Calculated properties

[transition-state theory on HSE06-D3(BJ)//r²SCAN+rVV10] non-crystalline SiO2 with 4.1 surface OH groups per square nanometer, reaction O-H* + Ru(EtCp)2 → O-Ru(EtCp)* + EtCpH (Ru(EtCp)2 = bis(ethylcyclopentadienyl)ruthenium) at a full inhibitor layer of butyltrihydroxysilane (bound by Si(nBu)(OH)3 + H* → SiC4H11O2* + H2O; 2.8 per nm²), less one molecule per cell,, at a gas pressure of 10 Pa, in a 1.45 nm² simulation cell (remark: not checked against measurements; an unconfirmed saddle; one patch of a glass that a learned potential made; the separated products may be too high; the slab has a lower form; with estimated vibrations): log10(net TOF / s⁻¹) at 150 °C, without competing reactions = -19.4, log10(net TOF / s⁻¹) at 250 °C, without competing reactions = -16.3, log10(net TOF / s⁻¹) at 350 °C, without competing reactions = -14.2